crystal & case & method & remark & result \\
\hline
gaseous Ir(thd)(CO)2 & name: dicarbonyl(2,2,6,6-tetramethyl-3,5-heptanedionato)iridium & binary-encounter-Bethe (BEB) theory on G0W0 levels//ωB97X-D3(BJ) & not checked against measurements & peak electron-impact TICS 45.4 Å²; peak position of the electron-impact ionization cross section 78 eV \\
gaseous BH2(NEtMe) & name: (ethylmethylamino)borane & binary-encounter-Bethe (BEB) theory on G0W0 levels//ωB97X-D3(BJ) & this method missed its lab check & peak electron-impact TICS 13.7 Å² \\
gaseous PbBr & name: lead monobromide & binary-encounter-Bethe (BEB) theory on Hartree-Fock orbitals with an ωB97M-V threshold & this method missed its lab check; too low, as an outer core shell is left out & peak electron-impact TICS 9.07 Å² \\
gaseous Pt(CO) & name: carbonylplatinum & binary-encounter-Bethe (BEB) theory on G0W0 levels//ωB97X-D3(BJ) & not checked against measurements & peak electron-impact TICS 10.7 Å²; peak position of the electron-impact ionization cross section 76 eV \\
gaseous MoO(OMe) & name: methoxooxomolybdenum & binary-encounter-Bethe (BEB) theory on G0W0 levels//ωB97X-D3(BJ) & not checked against measurements & peak electron-impact TICS 11.8 Å²; peak position of the electron-impact ionization cross section 80 eV \\
gaseous Sn(SH)3 & name: tris(sulfanyl)tin & binary-encounter-Bethe (BEB) theory on Hartree-Fock orbitals with an ωB97M-V threshold & this method missed its lab check & peak electron-impact TICS 15.8 Å² \\
gaseous SnFI & name: fluoroiodotin & binary-encounter-Bethe (BEB) theory on Hartree-Fock orbitals with an ωB97M-V threshold & this method missed its lab check & peak electron-impact TICS 9.79 Å² \\
gaseous SnClBr2 & name: dibromochlorotin & binary-encounter-Bethe (BEB) theory on G0W0 levels//ωB97X-D3(BJ) & this method missed its lab check & peak electron-impact TICS 15.9 Å² \\
gaseous Mo(acac)3 & name: tris(acetylacetonato)molybdenum & binary-encounter-Bethe (BEB) theory on G0W0 levels//ωB97X-D3(BJ) & not checked against measurements & peak electron-impact TICS 55.8 Å²; peak position of the electron-impact ionization cross section 77 eV \\
gaseous ZnCl(OAc) & name: (acetato)chlorozinc & binary-encounter-Bethe (BEB) theory on G0W0 levels//ωB97X-D3(BJ) & this method missed its lab check & peak electron-impact TICS 13.2 Å² \\
gaseous AlBrI & name: bromoiodoaluminium & binary-encounter-Bethe (BEB) theory on G0W0 levels//ωB97X-D3(BJ) & this method missed its lab check & peak electron-impact TICS 13.3 Å² \\
gaseous ZnPh & name: phenylzinc & binary-encounter-Bethe (BEB) theory on Hartree-Fock orbitals with an ωB97M-V threshold & this method missed its lab check & peak electron-impact TICS 15.6 Å² \\
gaseous BCl2(StBu) & name: (tert-butanethiolato)dichloroborane & binary-encounter-Bethe (BEB) theory on Hartree-Fock orbitals with an ωB97M-V threshold & this method missed its lab check & peak electron-impact TICS 21.1 Å² \\
gaseous B(NHMe)3 & name: tris(methylamino)borane & binary-encounter-Bethe (BEB) theory on Hartree-Fock orbitals with an ωB97M-V threshold & this method missed its lab check & peak electron-impact TICS 17.6 Å² \\
gaseous CF2Br & name: bromodifluoromethyl radical & binary-encounter-Bethe (BEB) theory on G0W0 levels//ωB97X-D3(BJ) & this method missed its lab check & peak electron-impact TICS 7.71 Å² \\
gaseous n-C3F7I & name: heptafluoro-1-iodopropane & binary-encounter-Bethe (BEB) theory on G0W0 levels//ωB97X-D3(BJ) & this method missed its lab check & peak electron-impact TICS 16.7 Å² \\